First-principles data

Crystal; Space group; Case; Theory; Remark; Result
MnRaTeO6; #149; neutral Te self-interstitial (Te_i), 27-atom supercell, elemental reference states; r2SCAN+rVV10; doubtful: it includes the strain energy of another functional's geometry; energy of formation 4.5 eV
AuPtCa2; #123; (110) facet, slab thickness = 5.0 Å; optB88-vdW; -; work function φ 3.0 eV